With BEEF-vdW, we obtain for a (100) slab of Lu<sub>2</sub>Ni<sub>2</sub>In (about 7 Å thick) a density of states within about 0.2 eV of the Fermi energy of 0.741 states/eV per atom.